Computed values

* BaSrPt2O6 [P-6m2, No. 187], under 5 GPa: MACE-MPA-0+D3(BJ) (machine-learned potential) mean atomic volume 14.2 Å^3/atom
* HgZnSSe [R3m, No. 160]: Stillinger-Weber (force field) mean atomic volume 23.8 Å^3/atom
* InGaSb2 [P3m1, No. 156], -1.2% uniaxial strain parallel to [11-20]: LDA mean atomic volume 30.6 Å^3/atom
* WTiMo2Te8 [Pmm2, No. 25], -0.75% uniaxial strain parallel to [100]: rev-vdW-DF2 mean atomic volume 25.5 Å^3/atom